compound, space group, case, functional, calculated band gap E_g [eV]
In6Bi3Te2Se, C2/m, -, r2SCAN, 0.00
monoclinic LaYBi₂, "C2/m, monoclinic", -, WC, 0.00
monoclinic Hf₄AsPTe₄, "C2/m, monoclinic", -, HSE06+D3(BJ), 0.00
rhombohedral Cs₃PS₃, "R3m, rhombohedral", -0.75% uniaxial deformation along [11̄00], HSE06, 3.31
trigonal AuNiSb₂, "P3̄m1, trigonal", -, vdW-DF-C09, 0.00
tetragonal ordered Cs₀.₅Rb₀.₅In₀.₅Ga₀.₅O₂, "I4̄, tetragonal", at 3 GPa, DD-r2SCANH+SOC, 5.51
triclinic ordered YAl₀.₅In₀.₅I₄, "P1̄, triclinic", -, HSEsol+SOC, 1.33
hexagonal lithium monoboride, "P6₃/mmc, hexagonal", constrained to the IrB lattice, r2SCAN, 0.00
In2GaAl3N6, P31m, -, DSH, 3.21
orthorhombic ordered K₀.₇₅Rb₀.₂₅ClF, "Amm2, orthorhombic", -, HSE06, 4.37
K2CaCl4, C2/m, -, HSE06, 6.37
trigonal PbGe₈Si₃, "P3m1, trigonal", at 4 GPa, LDA, 0.00